We ran PBEsol (partly with r2SCAN force constants) + T-matrix and Boltzmann transport on the point defect F_O in tetragonal GeO2 (charge state +1, free-carrier scattering neglected, defect concentration 1 × 10²⁰ cm⁻³) (remark: the same calculation in r2SCAN missed its lab check on dopants that give free carriers) and found that its mean phonon-defect scattering rate from the mass change alone (1.5 THz) is 0.00032 ns⁻¹, its mean phonon-defect scattering rate from the mass change alone (2 THz) is 0.00099 ns⁻¹, its mean phonon-defect scattering rate from the mass change alone (3 THz) is 0.0047 ns⁻¹, its mean phonon-defect scattering rate from the mass change alone (4 THz) is 0.013 ns⁻¹, its mean phonon-defect scattering rate from the mass change alone (6 THz) is 0.30 ns⁻¹ and its mean phonon-defect scattering rate from the mass change alone (8 THz) is 3.9 ns⁻¹.